First-principles data

| Formula | Space group | Method | Calculated band gap [eV] |
|---|---|---|---|
| TaAlSi | Cmcm | DFT (PBEsol) | 0.00 |